## Hf$_{4}$Ti$_{2}$CN$_{5}$ (P3m1, #156)
r²SCAN results
density of states within about 0.4 eV of the Fermi energy: 0.296 states/eV per atom